Compound; Symmetry; System; Functional; Remark; Result; measured
UIr2Si2; P4/nmm; -; PBEsol+SOC; "not the ground state; doubtful"; "density of electronic states g(E) within roughly 0.2 eV on either side of the Fermi level 1.381 states/eV per atom; largest on-site spin moment 0.777 μB; maximum on-site orbital magnetic moment (absolute value) 1.441 μB"; ordered moment 0.1 μB (CaBe2Ge2 type, for U, neutron diffraction)
Sc₂InN; Cmcm; -; DFT (PBEsol); -; atomic volume 16.4 A^3/atom; -
Ba₇Bi₃O₂; I4/mmm; -; BEEF-vdW; -; density of electronic states g(E) within roughly 0.4 eV on either side of the Fermi level 0.481 states/eV per atom; -
Hf₆ZrCN₆; R3m; -; DFT (r2SCAN); -; "lattice parameter along the a axis 3.217 Å; lattice parameter c 55.24 Å"; -
Cd3In2GeO8; P1; Sb substituting for Cd (site 1 of 3), 1 in 6; BLYP; -; "calculated largest gap near E_F 0.816 eV; calculated energy gap between occupied and unoccupied states 0.000 eV"; -
Sr₂SO₅; C2; -; LAK; -; conduction-band effective mass 1.36 m0; -
MnIr₂Ni₆; P1̄; (001) surface plane, film thickness 10.8 Å; r2SCAN+rVV10; not the ground state; "density of electronic states g(E) within roughly 0.2 eV on either side of the Fermi level 0.869 states/eV per atom; spin polarization near the Fermi level -38.17 %; largest on-site spin moment 3.497 μB"; -
Fe₂CoNi₂; R3̄m; (101̄1) surface plane, film thickness 6.4 Å; DFT (PBEsol); -; magnetic moment per atom 1.67 μB per atom; -
Nb₄VMn₅; P4/mmm; (110) surface plane, film thickness 6.3 Å; DFT (r2SCAN); doubtful; work function Φ 4.41 eV; -
TaAlCoCu₃; R3m; -; EAM (force field); -; atomic volume 13.4 A^3/atom; -
Li₂PdBr₆; P3̄1m; -; DFT (LDA); -; elastic stiffness constant C44 0.13 GPa; -
SnGeSSe; P2₁/m; atomically thin sheet, 2L; DFT (LDA); -; E_vac − E_VBM 4.96 eV; -